Simulation summary

r2SCAN+U gives Nb2VO4 [Pnnm] a computed least direct gap of 1.07 eV.